Calculated properties

theta-Fe4Al13
functional: r²SCAN+DMFT at 600 K with a fixed double counting
remark: with mostly assumed scattering
κel (DMFT, PM phase, T = 600 K): 6.8 W m-1 K-1

V3Mn3Si2 (R32, no. 155)
functional: r²SCAN+DMFT at 600 K with a fixed double counting
remark: with mostly assumed scattering
κel (DMFT, PM phase, T = 600 K): 28.2 W m-1 K-1

LaCo2AsN (Cmcm, no. 63)
functional: r²SCAN+DMFT at 600 K with a fixed double counting
remark: with mostly assumed scattering
κel (DMFT, PM phase, T = 600 K): 13.4 W m-1 K-1

ReNi (P4/mmm)
functional: r²SCAN+DMFT at 600 K with a fixed double counting
remark: with mostly assumed scattering
κel (DMFT, PM phase, T = 600 K): 115.7 W m-1 K-1

fcc cobalt, double counting: fixed, bands: r2scan, kelvin: 600
functional: r²SCAN+DMFT at 600 K with a fixed double counting
remark: with mostly assumed scattering
κel (DMFT, PM phase, T = 600 K): 71.6 W m-1 K-1

Co2GaAl (P4/mmm, no. 123)
functional: r²SCAN+DMFT at 600 K with a fixed double counting
remark: with mostly assumed scattering
κel (DMFT, PM phase, T = 600 K): 36.1 W m-1 K-1

Co2GaGe (Fm-3m, no. 225), double counting: fixed, bands: r2scan, kelvin: 600
functional: r²SCAN+DMFT at 600 K with a fixed double counting
remark: with mostly assumed scattering
κel (DMFT, PM phase, T = 600 K): 34.8 W m-1 K-1

ZrCoGe (Pnma, no. 62)
functional: r²SCAN+DMFT at 600 K with a fixed double counting
remark: with mostly assumed scattering
κel (DMFT, PM phase, T = 600 K): 11.5 W m-1 K-1